First-principles data

* Pd₄YLa₂Ge₃ (No. 115): r²SCAN permittivity at 633 nm (ε1) -0.18, permittivity at 633 nm (ε2) 13
* Ga₄ZnPt₃La₂ (No. 115): r²SCAN permittivity at 633 nm (ε1) -4.9, permittivity at 633 nm (ε2) 15
* TaKSe₃ (No. 186): r²SCAN+rVV10 permittivity at 633 nm (ε1) 14, permittivity at 633 nm (ε2) 8.9
* NbO₂ (No. 13): r²SCAN permittivity at 633 nm (ε1) -1.2, permittivity at 633 nm (ε2) 5.9
* ZrCu₂Rb₂Se₄ (No. 12): r²SCAN+rVV10 permittivity at 633 nm (ε1) 6.1, permittivity at 633 nm (ε2) 7.9
* CoK₂Br₂Cl₄ (No. 12): r²SCAN+U+rVV10 permittivity at 633 nm (ε1) 2.0, permittivity at 633 nm (ε2) 0.97
* In₃Ca₂ (No. 43): r²SCAN permittivity at 633 nm (ε1) -14, permittivity at 633 nm (ε2) 20
* Cu2P (Fm-3m): r²SCAN permittivity at 633 nm (ε1) -4.5, permittivity at 633 nm (ε2) 0.86
* Y₃CSb (No. 65): r²SCAN permittivity at 633 nm (ε1) 6.1, permittivity at 633 nm (ε2) 10
* HfPd3Zn2 (P-3m1): r²SCAN permittivity at 633 nm (ε1) -5.4, permittivity at 633 nm (ε2) 11
* V3P (I-4): r²SCAN permittivity at 633 nm (ε1) 1.3, permittivity at 633 nm (ε2) 31
* Pt₅Sc₆Ge (No. 10): r²SCAN permittivity at 633 nm (ε1) -5.2, permittivity at 633 nm (ε2) 8.7